PBEsol run on α-cristobalite SiO2(101) with 4.9 single silanols per nm², band of the antisymmetric C-H stretch of CH3 bonded to C (2 modes per cell) at the reacting site before the step O-Hf(NEtMe)(OH)2* + H2O → O-Hf(OH)3* + HNEtMe (earlier: Hf(NEtMe)4 binds at O-H and loses NEtMe as HNEtMe, then H2O replaces the grafted group's NEtMe with OH, releasing HNEtMe (twice)), 1.6 nm² cell finished: average length of the stretching bonds = 1.103 angstrom